Task: estimate the DFT-r2SCAN result for a film with its surfaces parallel to the (110) planes of Ni3Sc2Y (about 9 Å thick, with Ti for the outermost Sc).
Answer: DOS within ~0.2 eV of EF 0.840 states/eV per atom